DFT results

Boltzmann equation in PET-MAD, on a structure that the potential relaxed and DFT didn't gives Zr3NbRu8GaSn3 (space group Pm-3m) (temperature: 300) a mean lattice thermal conductivity κ$_{L}$ at room temperature (BTE, machine learning potential) of 20.46 W/mK, a lattice contribution to the thermal conductivity at room temperature, maximum over all directions (Boltzmann transport, machine-learnt potential) of 20.46 W/mK, a κ$_{L}$ along the lowest-κ direction at room temperature (MLIP, BTE) of 20.46 W/mK, an anisotropy factor κ$_{lat}$(max)/κ$_{lat}$(min) at room temperature from the BTE with MLIP force constants of 1.00, a Tr(κ$_{L}$)/3 of the isotope-pure crystal at room temperature from the phonon Boltzmann equation with an ML interatomic potential of 25.17 W/mK and a mean relative phonon linewidth at room temperature (BTE, machine-learning potential) of 0.22 %.

r2SCAN predicts that Mn$_{2}$NiSb$_{3}$Ti$_{3}$ (space group Imm2) has a G-modulus of 59 GPa and a Young's modulus of 145 GPa.

PBEsol gives Al$_{4}$FeMnN$_{6}$ (space group R3m) a G-modulus of 93 GPa and a Young's modulus of 243 GPa.

r2SCAN predicts that a (211) slab of As$_{4}$K$_{6}$Mg$_{3}$S$_{16}$ (space group I-43d) has a surface energy per unit area of 0.42 J/m2.

r2SCAN gives MgOSrTe (space group P3m1) an average volume per atom of 24.8 A^3/atom.

r2SCAN gives PtHfO4 (space group P2/m) an enthalpy of formation of -2.18 eV per atom.

r2SCAN gives CaO$_{2}$Sr (space group R-3m) a magnetic moment of 0.00 μB per atom.

r2SCAN gives Ga$_{2}$GePtS$_{4}$ (space group P1) a bulk modulus K of 73 GPa.

HSE06 gives AlFeH$_{6}$Tl (space group C2/m) a calculated band-gap energy of 2.44 eV.

r2SCAN gives As$_{16}$Hg$_{3}$Mg (space group P1) (temperature: 300) a lattice thermal conductivity along [001] at room temperature obtained by solving the BTE with r2SCAN force constants of 0.56 W/mK.

r2SCAN+rVV10 predicts that Fe$_{2}$SSe$_{3}$ (space group P2$_{1}$) has a D$_{calc}$ of 6.96 g/cm^3, a formation energy with respect to competing phases of 44 meV/atom and an energy of cohesion of 3.86 eV per atom.

r2SCAN predicts that Na$_{2}$Rb$_{2}$Se (space group R-3m) has an enthalpy of formation of -0.68 eV per atom.

Boltzmann transport with scattering in proportion to the density of states (r2SCAN's bands fitted to HSE06's, without spin-orbit coupling) gives AuCl$_{3}$Cs$_{3}$Rb (space group Pm-3m) (temperature: 600, bands: hse06, doping: 21) a Seebeck coefficient at 600 K and an electron concentration of 10²¹ cm⁻³ with a scattering rate proportional to the density of states of -112 μV K⁻¹ and a Seebeck coefficient at 600 K and a hole concentration of 10²¹ cm⁻³ with a scattering rate proportional to the density of states of 3 μV K⁻¹.

r2SCAN+rVV10 gives As$_{2}$PtSr$_{4}$ (space group I-42d) a G-modulus of 25 GPa and a Young's modulus of 63 GPa.

r2SCAN gives Ca$_{2}$O$_{18}$RaSn$_{3}$Te$_{3}$ (space group P312) a magnetic moment of 0.00 μB per atom.

full matrix elements in PBEsol, on HSE06's bands gives Al$_{2}$BeC$_{2}$ (space group P-4m2) (carriers: electrons) a full-matrix-element electron mobility of 600 cm² V⁻¹ s⁻¹.

r2SCAN gives F$_{4}$LiLu (space group Pnma) a G-modulus of 40 GPa and a Young's modulus of 93 GPa.

an optimally tuned hybrid (PBE-based) gives AlAsO4 (space group P3221) a tuned SR EXX fraction of 34.7 % and a WF spread Ω for the orbital used to tune the hybrid of 1.44 Å².

r2SCAN predicts that Ge$_{4}$Ta$_{3}$Y$_{2}$ (space group P2$_{1}$/c) has a r2SCAN product λ⟨ω²⟩ of EPC constant and mean square phonon frequency of 116 meV² and a r2SCAN logarithmically averaged phonon energy ħω_log of 16.5 meV.

r2SCAN predicts that Co4Ni4Pd (space group I4/mmm) has a D$_{calc}$ of 9.55 g/cm^3, a formation energy with respect to competing phases of 41 meV/atom, an energy of cohesion of 4.58 eV per atom and a density of states at the Fermi level of 0.79 per eV per atom.

r2SCAN predicts that CMgSc$_{3}$ (space group Pm-3m) has an enthalpy of formation of -0.39 eV per atom.

HSE06 gives Al$_{4}$As$_{4}$CdMn$_{5}$Se$_{6}$ (space group R3m) a calculated band-gap energy of 0.73 eV.

r2SCAN+rVV10 predicts that a (110) slab of Rb$_{2}$S$_{2}$Te (space group Cmc2$_{1}$) has an ionization energy of 3.89 eV.

r2SCAN gives As$_{5}$Cd$_{2}$Ga$_{4}$InS$_{5}$Zn$_{3}$ (space group Pmm2) a G-modulus of 34 GPa and a Young's modulus of 87 GPa.